[r²SCAN] YSc₂Si₂ (space group #127): magnetic moment = 0.2 μB per atom